Calculations on Ti at the coincidence interface of Mo(110) with Ti-terminated TiN(111) (most stable site, one solute atom per 0.98 nm², matched at 14:13 surface cells, rotated by 0.8°, TiN strained by 0.2% and -2.7%) with DFT-r2SCAN (remark: an idealized interface, with no sites tried inside the TiN) yield a distance from the Ti solute to the nearest Mo atom of 2.68 Å, a Bader charge of the Ti solute of 1.20 e, a μ_Hirshfeld(Ti solute) of 0.00 Bohr magnetons and a titanium solute atomic volume from Voronoi analysis of 15.7 Å³.